DFT results

Crystal, System, Method, Remark, Result
(2×1)-reconstructed Si(100) carrying one H on every dimer atom, "etch step (*Si)2(*SiH)SiH + H2O2(g) → (*Si)2SiH(OH) + *SiH(OH) (H2O2 breaking the Si-Si dimer bond), surface area of 1.18 nm² per cell", HSE06-D3(BJ)//r2SCAN+rVV10, not checked against measurements, "adsorption energy E_ads prior to reaction, with negative values for exothermic adsorption -0.21 eV; reaction energy relative to the separated reactants, at the most favorable site found -5.14 eV"
α-quartz SiO2(10-10) with 7.6 vicinal silanols per nm², "reaction O-H* + HfCl4 → O-HfCl3* + HCl (first ligand exchange), A = 1.31 nm² per surface cell", ωB97M-V//r2SCAN+rVV10, not checked against measurements, "E_ads of the unreacted molecule (negative = bound) -1.06 eV; reaction energy ΔE, separated reactants → separated products -0.51 eV; overall reaction energy at the best site found, separated reactants to separated products -0.69 eV; energy change from separated reactants to products still adsorbed on the surface -0.38 eV; energy cost of desorbing the gaseous product from the surface -0.13 eV"